a-In-Ga-O (cation ratio In:Ga = 2:1), O atom (bonded to 3 In and 1 Ga; 3.16 Å from the defect) at an O vacancy (charge 0; the missing O was bonded to 2 In and 1 Ga; nearest metals In at 1.5 Å, In at 1.8 Å, Ga at 1.9 Å, Ga at 3.5 Å and In at 3.6 Å); r²SCAN (remark: not checked against measurements; a learned potential made the glass; with the core hole its sign may differ); ΔEB(O 1s, initial state) with respect to the pristine-film O average: 0.15 eV; defect-induced initial-state shift in the O 1s binding energy of the same atom: 0.05 eV
a-InGaZnO4 model prepared by cooling at 270 K/ps, O atom (bonded to 3 In and 1 Ga; 2.69 Å from the defect) at interstitial H (charge -1; as H on metal; nearest metals Ga at 1.7 Å, Zn at 1.8 Å, Zn at 2.6 Å, In at 3.0 Å and Ga at 3.1 Å); r²SCAN (remark: not checked against measurements; a learned potential made the glass; usually not the lowest form at this charge; without the cell's charged background, about 0.2 eV higher per unit of positive charge; with the core hole its sign may differ); ΔEB(O 1s, initial state) with respect to the pristine-film O average: 0.02 eV; defect-induced initial-state shift in the O 1s binding energy of the same atom: -0.19 eV
a-In-Ga-O (cation ratio In:Ga = 3:1), O atom (bonded to 2 In and 1 Ga; 3.39 Å from the defect) at an O vacancy holding one H (charge -1; as H on metal; the missing O was bonded to 3 In and 1 Ga; nearest metals In at 2.1 Å, Ga at 2.2 Å, In at 2.5 Å, In at 2.7 Å and In at 3.7 Å); r²SCAN (remark: not checked against measurements; a learned potential made the glass; it may ionize in a larger cell; metals trap two of the electrons, and in HSE06 such forms are almost never as stable as charge +1; without the cell's charged background, about 0.2 eV higher per unit of positive charge; with the core hole its sign may differ); ΔEB(O 1s, initial state) with respect to the pristine-film O average: 0.30 eV; defect-induced initial-state shift in the O 1s binding energy of the same atom: -0.14 eV
amorphous In-Ga-Zn oxide (In:Ga:Zn = 3:1:2), O atom (bonded to 3 In and 1 Zn; 3.42 Å from the defect) at an O vacancy (charge 0; the missing O was bonded to 2 In, 1 Ga and 1 Zn; nearest metals In at 1.5 Å, In at 1.7 Å, Ga at 2.3 Å, Zn at 2.9 Å and Ga at 3.4 Å); r²SCAN (remark: not checked against measurements; a learned potential made the glass; includes a lasting rearrangement of the glass; with the core hole its sign may differ); ΔEB(O 1s, initial state) with respect to the pristine-film O average: -0.16 eV; defect-induced initial-state shift in the O 1s binding energy of the same atom: -0.04 eV
a-Ga-Zn-O (cation ratio Ga:Zn = 1:1), O atom (bonded to 3 Ga; 3.05 Å from the defect) at an O vacancy holding one H (charge -1; as H on metal; the missing O was bonded to 2 Ga and 1 Zn; nearest metals Ga at 1.9 Å, Zn at 1.9 Å, Ga at 2.4 Å, Zn at 3.2 Å and Ga at 3.3 Å); r²SCAN (remark: not checked against measurements; a learned potential made the glass; metals trap two of the electrons, and in HSE06 such forms are almost never as stable as charge +1; without the cell's charged background, about 0.2 eV higher per unit of positive charge; with the core hole its sign may differ); ΔEB(O 1s, initial state) with respect to the pristine-film O average: 0.27 eV; defect-induced initial-state shift in the O 1s binding energy of the same atom: 0.02 eV
a-In-Zn-O (cation ratio In:Zn = 1:1), O atom (bonded to 3 In and 1 Zn; 3.08 Å from the defect) at interstitial H (charge +1; as a hydroxyl; nearest metals In at 2.6 Å, Zn at 2.6 Å, In at 2.7 Å, In at 2.9 Å and In at 3.0 Å); r²SCAN (remark: not checked against measurements; a learned potential made the glass; includes a lasting rearrangement of the glass; without the cell's charged background, about 0.2 eV higher per unit of positive charge; with the core hole its sign may differ); ΔEB(O 1s, initial state) with respect to the pristine-film O average: 0.18 eV; defect-induced initial-state shift in the O 1s binding energy of the same atom: 0.08 eV
amorphous oxide with a metal composition of In:Ga:Zn = 1:1:4, O atom (bonded to 1 In, 1 Ga and 1 Zn; 3.71 Å from the defect) at interstitial H (charge -1; as H on metal; nearest metals Zn at 1.6 Å, Zn at 1.9 Å, Zn at 2.6 Å, Zn at 2.8 Å and Zn at 2.9 Å); r²SCAN (remark: not checked against measurements; a learned potential made the glass; usually not the lowest form at this charge; includes a lasting rearrangement of the glass; without the cell's charged background, about 0.2 eV higher per unit of positive charge; with the core hole its sign may differ); ΔEB(O 1s, initial state) with respect to the pristine-film O average: -0.10 eV; defect-induced initial-state shift in the O 1s binding energy of the same atom: 0.14 eV
amorphous In-Ga-Zn oxide (In:Ga:Zn = 1:1:2), O atom (bonded to 1 Ga and 2 Zn; 3.24 Å from the defect) at an O vacancy holding one H (charge +1; as H on metal; the missing O was bonded to 2 In and 2 Zn; nearest metals Zn at 1.9 Å, In at 2.1 Å, In at 2.5 Å, Zn at 3.0 Å and Ga at 3.4 Å); r²SCAN (remark: not checked against measurements; a learned potential made the glass; without the cell's charged background, about 0.2 eV higher per unit of positive charge; with the core hole its sign may differ); ΔEB(O 1s, initial state) with respect to the pristine-film O average: 0.27 eV; defect-induced initial-state shift in the O 1s binding energy of the same atom: 0.29 eV
amorphous In-Ga-Zn oxide (In:Ga:Zn = 4:2:3), O atom (bonded to 3 In and 1 Ga; 3.02 Å from the defect) at interstitial H (charge -1; as a hydroxyl; nearest metals Zn at 2.5 Å, In at 2.5 Å, In at 2.5 Å, In at 2.7 Å and Zn at 2.9 Å); r²SCAN (remark: not checked against measurements; a learned potential made the glass; it may ionize in a larger cell; metals trap two of the electrons, and in HSE06 such forms are almost never as stable as charge +1; without the cell's charged background, about 0.2 eV higher per unit of positive charge; with the core hole its sign may differ); ΔEB(O 1s, initial state) with respect to the pristine-film O average: 0.09 eV; defect-induced initial-state shift in the O 1s binding energy of the same atom: -0.22 eV
amorphous In-Ga-Zn oxide (In:Ga:Zn = 2:1:1), O atom (neighbours Zn at 2.05 Å (which has 4 O), Ga at 2.08 Å (4 O), In at 2.16 Å (6 O), In at 2.19 Å (6 O); 3.81 Å from the defect) at interstitial H (charge -1; as H on metal; nearest metals Ga at 1.8 Å, In at 2.1 Å, Zn at 2.6 Å, Zn at 2.7 Å and In at 3.0 Å); r²SCAN (remark: not checked against measurements; a learned potential made the glass; usually not the lowest form at this charge; without the cell's charged background, about 0.2 eV higher per unit of positive charge; with the core hole its sign may differ); ΔEB(O 1s, initial state) with respect to the pristine-film O average: -0.17 eV; defect-induced initial-state shift in the O 1s binding energy of the same atom: -0.42 eV
amorphous oxide with a metal composition of In:Ga:Zn = 5:1:6, O atom (bonded to 3 In and 1 Zn; 3.31 Å from the defect) at interstitial H (charge +1; as a hydroxyl; nearest metals Zn at 2.3 Å, In at 2.4 Å, In at 2.5 Å, Zn at 2.6 Å and In at 3.0 Å); r²SCAN (remark: not checked against measurements; a learned potential made the glass; without the cell's charged background, about 0.2 eV higher per unit of positive charge; with the core hole its sign may differ); ΔEB(O 1s, initial state) with respect to the pristine-film O average: -0.30 eV; defect-induced initial-state shift in the O 1s binding energy of the same atom: 0.09 eV
a-Al2O3/a-InGaZnO4 stack, model's only O atom bonded to three Al and one Zn in the amorphous Al2O3 in a stack; PBEsol on HSE06 geometries (remark: atoms' shifts narrowly missed their lab check; one small model of the interface; the band offset between the layers probably has the wrong sign); initial-state XPS shift of the O 1s line relative to its mean position within the amorphous InGaZnO4: -0.60 eV
amorphous oxide with a metal composition of In:Ga:Zn = 1:3:6, O atom (bonded to 4 Zn; 3.84 Å from the defect) at interstitial H (charge +1; as a hydroxyl; nearest metals Zn at 2.5 Å, Zn at 2.7 Å, In at 2.7 Å, Zn at 2.7 Å and Ga at 2.8 Å); r²SCAN (remark: not checked against measurements; a learned potential made the glass; includes a lasting rearrangement of the glass; without the cell's charged background, about 0.2 eV higher per unit of positive charge; with the core hole its sign may differ); ΔEB(O 1s, initial state) with respect to the pristine-film O average: 0.36 eV; defect-induced initial-state shift in the O 1s binding energy of the same atom: -0.07 eV
amorphous oxide with a metal composition of In:Ga:Zn = 10:1:1, O atom (bonded to 3 In; 3.39 Å from the defect) at an O vacancy (charge +2; the missing O was bonded to 4 In; nearest metals In at 2.1 Å, In at 2.4 Å, In at 2.6 Å, In at 2.6 Å and Zn at 3.4 Å); r²SCAN (remark: not checked against measurements; a learned potential made the glass; without the cell's charged background, about 0.2 eV higher per unit of positive charge; with the core hole its sign may differ); ΔEB(O 1s, initial state) with respect to the pristine-film O average: 0.22 eV; defect-induced initial-state shift in the O 1s binding energy of the same atom: 0.22 eV
a-Ga-Zn-O (cation ratio Ga:Zn = 1:5), O atom (bonded to 4 Zn; 3.15 Å from the defect) at an O vacancy holding one H (charge -1; as H on metal; the missing O was bonded to 1 Ga and 2 Zn; nearest metals Zn at 1.8 Å, Zn at 2.1 Å, Zn at 2.7 Å, Zn at 2.7 Å and Ga at 2.9 Å); r²SCAN (remark: not checked against measurements; a learned potential made the glass; metals trap two of the electrons, and in HSE06 such forms are almost never as stable as charge +1; without the cell's charged background, about 0.2 eV higher per unit of positive charge; with the core hole its sign may differ); ΔEB(O 1s, initial state) with respect to the pristine-film O average: -0.16 eV; defect-induced initial-state shift in the O 1s binding energy of the same atom: 0.09 eV
amorphous In-Ga oxide (In:Ga = 1:2), O atom (neighbours Ga at 2.02 Å (which has 5 O), In at 2.07 Å (5 O), In at 2.11 Å (5 O), Ga at 2.20 Å (5 O); 2.73 Å from the defect) at an O vacancy (charge 0; the missing O was bonded to 2 In and 2 Ga; nearest metals Ga at 1.5 Å, In at 1.9 Å, In at 2.3 Å, Ga at 2.5 Å and Ga at 3.4 Å); r²SCAN (remark: not checked against measurements; a learned potential made the glass; with the core hole its sign may differ); ΔEB(O 1s, initial state) with respect to the pristine-film O average: -0.17 eV; defect-induced initial-state shift in the O 1s binding energy of the same atom: 0.28 eV
a-In-Ga-O (cation ratio In:Ga = 1:1), O atom (bonded to 4 In; 2.80 Å from the defect) at an O vacancy holding two H (charge +2; as one H on metal and a hydroxyl; the missing O was bonded to 1 In and 2 Ga; nearest metals Ga at 1.8 Å, Ga at 1.9 Å, In at 2.4 Å, Ga at 3.4 Å and In at 3.8 Å); r²SCAN (remark: not checked against measurements; a learned potential made the glass; without the cell's charged background, about 0.2 eV higher per unit of positive charge; with the core hole its sign may differ); ΔEB(O 1s, initial state) with respect to the pristine-film O average: 0.03 eV; defect-induced initial-state shift in the O 1s binding energy of the same atom: 0.30 eV
In2O3 (amorphous), O atom (bonded to 3 In; 3.70 Å from the defect) at an O vacancy (charge 0; the missing O was bonded to 3 In; nearest metals In at 1.9 Å, In at 2.4 Å, In at 3.1 Å, In at 3.7 Å and In at 3.8 Å); r²SCAN (remark: not checked against measurements; a learned potential made the glass; the structure isn't a minimum in HSE06; it may ionize in a larger cell; includes a lasting rearrangement of the glass; with the core hole its sign may differ); ΔEB(O 1s, initial state) with respect to the pristine-film O average: 0.53 eV; defect-induced initial-state shift in the O 1s binding energy of the same atom: -0.24 eV
amorphous oxide with a metal composition of In:Ga:Zn = 2:1:2, O atom (bonded to 1 In, 1 Ga and 2 Zn; to 1 In, 1 Ga and 1 Zn without the defect; 3.08 Å from the defect) at an O vacancy holding two H (charge 0; as two H on metals; the missing O was bonded to 2 In, 1 Ga and 1 Zn; nearest metals Zn at 1.9 Å, In at 2.2 Å, Ga at 2.3 Å, In at 2.6 Å and Zn at 3.1 Å); r²SCAN (remark: not checked against measurements; a learned potential made the glass; includes a lasting rearrangement of the glass; with the core hole its sign may differ); ΔEB(O 1s, initial state) with respect to the pristine-film O average: -0.03 eV; defect-induced initial-state shift in the O 1s binding energy of the same atom: -0.06 eV
amorphous oxide with a metal composition of In:Ga:Zn = 2:1:3, O atom (bonded to 1 In, 1 Ga and 2 Zn; 2.72 Å from the defect) at interstitial H (charge -1; as a hydroxyl; nearest metals Zn at 2.4 Å, Zn at 2.5 Å, In at 2.6 Å, In at 2.6 Å and In at 2.7 Å); r²SCAN (remark: not checked against measurements; a learned potential made the glass; metals trap two of the electrons, and in HSE06 such forms are almost never as stable as charge +1; includes a lasting rearrangement of the glass; without the cell's charged background, about 0.2 eV higher per unit of positive charge; with the core hole its sign may differ); ΔEB(O 1s, initial state) with respect to the pristine-film O average: 0.31 eV; defect-induced initial-state shift in the O 1s binding energy of the same atom: -0.17 eV
amorphous oxide with a metal composition of In:Ga:Zn = 1:4:1, O atom (bonded to 2 Ga and 1 Zn; 3.18 Å from the defect) at an O vacancy (charge +2; the missing O was bonded to 1 In and 2 Ga; nearest metals Ga at 2.4 Å, In at 2.5 Å, Ga at 2.9 Å, Ga at 2.9 Å and Ga at 3.3 Å); r²SCAN (remark: not checked against measurements; a learned potential made the glass; without the cell's charged background, about 0.2 eV higher per unit of positive charge; with the core hole its sign may differ); ΔEB(O 1s, initial state) with respect to the pristine-film O average: 0.23 eV; defect-induced initial-state shift in the O 1s binding energy of the same atom: 0.21 eV
a-In-Zn-O (cation ratio In:Zn = 1:5), O atom (bonded to 4 Zn; 3.54 Å from the defect) at interstitial H (charge +1; as a hydroxyl; nearest metals Zn at 2.4 Å, Zn at 2.4 Å, Zn at 2.4 Å, Zn at 2.5 Å and Zn at 2.5 Å); r²SCAN (remark: not checked against measurements; a learned potential made the glass; without the cell's charged background, about 0.2 eV higher per unit of positive charge; with the core hole its sign may differ); ΔEB(O 1s, initial state) with respect to the pristine-film O average: -0.52 eV; defect-induced initial-state shift in the O 1s binding energy of the same atom: 0.04 eV
a-In-Zn-O (cation ratio In:Zn = 1:3), O atom (bonded to 3 Zn; 3.81 Å from the defect) at interstitial H (charge -1; as H on metal; nearest metals Zn at 1.7 Å, In at 1.9 Å, Zn at 2.6 Å, Zn at 2.8 Å and Zn at 3.2 Å); r²SCAN (remark: not checked against measurements; a learned potential made the glass; usually not the lowest form at this charge; without the cell's charged background, about 0.2 eV higher per unit of positive charge; with the core hole its sign may differ); ΔEB(O 1s, initial state) with respect to the pristine-film O average: -0.63 eV; defect-induced initial-state shift in the O 1s binding energy of the same atom: -0.13 eV
a-Ga-Zn-O (cation ratio Ga:Zn = 1:2), O atom (bonded to 2 Ga and 2 Zn; 3.38 Å from the defect) at an O vacancy (charge 0; the missing O was bonded to 2 Ga and 2 Zn; nearest metals Ga at 1.6 Å, Ga at 1.7 Å, Zn at 2.6 Å, Zn at 2.8 Å and Zn at 3.3 Å); r²SCAN (remark: not checked against measurements; a learned potential made the glass; includes a lasting rearrangement of the glass; with the core hole its sign may differ); ΔEB(O 1s, initial state) with respect to the pristine-film O average: 0.38 eV; defect-induced initial-state shift in the O 1s binding energy of the same atom: -0.49 eV